First-principles data

- wurtzite-type AlN with yttrium substituted on 33.3% of the cation sites, film orientation (0001), biaxial strain 0%, one Al32Y16N48 SQS, switching path: uniform, via layered hexagonal: r2SCAN meta-GGA P_s along c (ΔP/2) 105.8 μC cm⁻²